DFT results

A (11-20) slab of SrHOBr in No. 186 (t_film = 10.4 Å) was studied in MS-PBEl, where its calculated band-gap energy equals 4.8 eV. Within DFT-HSE06, a slab model of the (100) surface of MgPt₂In (t_film ≈ 8 Å, surface ∥ parent {110}_tet, Sn replacing the outermost In) is found to have a calculated band-gap energy of 0.0 eV. The (110) surface of FeRh2Al3 in P4/mmm (6.2 Å film) was studied in DFT-HSE06, where its calculated band-gap energy equals 0.0 eV. A slab model of the (010) surface of Tl₄InI₅ (thickness ≈ 10 Å, Au substituted for the outermost In) was studied in DFT-HSE06, where its calculated band-gap energy equals 2.0 eV. A (100) slab of ZrMoN in No. 129 (t_film = 8.0 Å) was studied in SCAN+rVV10, where its calculated band-gap energy equals 0.0 eV. Within DFT-HSE06, CsRbSr2Cl6 in Cmmm is found to have a calculated band-gap energy of 6.4 eV. Within GW (G₀W₀@r²SCAN), MgV2O6 in C2/m is found to have a calculated band-gap energy of 4.7 eV. Within DFT-r2SCAN, YZr₂Ni₉ in No. 166 is found to have a calculated band-gap energy of 0.0 eV. Within DFT-HSE06, YTiO₃ in No. 161 (remark: doubtful) is found to have a calculated band-gap energy of 1.6 eV. In experiments on YTiO3 (Pnma), the band gap is 1.0 eV (Mott gap, approximate). A (010) slab of Ba₃Sr₂Pd in No. 71 (t_film = 9.3 Å) was studied in DFT-HSE06, where its calculated band-gap energy equals 0.0 eV. Within DFT-HSE06, a (010) slab of wurtzite-derived orthorhombic ZnSnN₂ in No. 33 (t_film = 10.1 Å) is found to have a calculated band-gap energy of 1.4 eV. Within r²SCAN+D4, a (100) slab of Cd₂ZnTe₃ in No. 5 (t_film = 13.5 Å) is found to have a calculated band-gap energy of 1.8 eV. Pt₃CuNiAl₃ in No. 107 was studied in vdW-DF-C09, where its calculated band-gap energy equals 0.0 eV. Within optB88-vdW, YPb3 in Pm-3m is found to have a calculated band-gap energy of 0.0 eV. When YPb3 (Pm-3m) is measured, the band gap is 0 eV (L1_2, a metal, no gap). Within DFT-HSE06, MgHgTe2 in Pmn21 is found to have a calculated band-gap energy of 1.3 eV. The (100) surface of orthorhombic LaTiO3 in Pnma (11.2 Å film) was studied in DFT-HSE06, where its calculated band-gap energy equals 0.0 eV. When bulk LaTiO3 (orthorhombic perovskite, Pbnm, Pnma) is measured, the band gap is 0.2 eV. A (0001) slab of Ni3Ti-type TiPt₃ (t_film = 11.2 Å) was studied in DFT-PBEsol, where its calculated band-gap energy equals 0.0 eV. Within r²SCAN+D4, a (001) slab of BaZnCl₄ in No. 60 (t_film = 10.2 Å) is found to have a calculated band-gap energy of 5.5 eV. A slab model of the (100) surface of AuGeTe₄ (thickness ≈ 10 Å, indices referred to the ordered cell) was studied in DFT-HSE06, where its calculated band-gap energy equals 0.0 eV. Within DFT-HSE06, a (001) slab of AgAuTe in No. 12 (t_film = 22.2 Å) is found to have a calculated band-gap energy of 0.0 eV. A (110) slab of La₃Zn₂Al in No. 123 (t_film = 13.0 Å) was studied in DFT-PBEsol, where its calculated band-gap energy equals 0.0 eV. Within MS2, HfZr2AuN in P4/mmm is found to have a calculated band-gap energy of 0.0 eV. A (001) slab of Sr₃In₂P₄ in No. 58 (t_film = 8.6 Å) was studied in DFT-HSE06, where its calculated band-gap energy equals 1.4 eV. Pd₃In in No. 194 was studied in HISS, where its calculated band-gap energy equals 0.0 eV. Within DFT-r2SCAN, a (10-11) slab of Ce₂N₂Se in No. 164 (t_film = 6.1 Å) is found to have a calculated band-gap energy of 1.0 eV. Within DFT-HSE06, a (001) slab of Mg₄In₃Ga₂ in No. 12 (t_film = 8.9 Å) is found to have a calculated band-gap energy of 0.0 eV. Within AM05, the (001) surface of ScNbGe in P4/nmm (7.4 Å film) is found to have a calculated band-gap energy of 0.0 eV. CrGa₂S₄ in No. 164 was studied in DFT (LDA), where its calculated band-gap energy equals 0.0 eV. Within DFT-HSE06, Pt2ZnGe2 in P-3m1 is found to have a calculated band-gap energy of 0.0 eV. Within DFT-HSE06, a (001) slab of RbTiSe₂ in No. 15 (t_film = 5.5 Å) is found to have a calculated band-gap energy of 1.8 eV. Within DFT-r2SCAN, a (11-20) slab of SrRuOsO₆ in No. 149 (t_film = 5.3 Å) is found to have a calculated band-gap energy of 0.6 eV. Within DFT-HSE06, CrPd3Au in C2/c (remark: not the ground state) is found to have a calculated band-gap energy of 0.0 eV.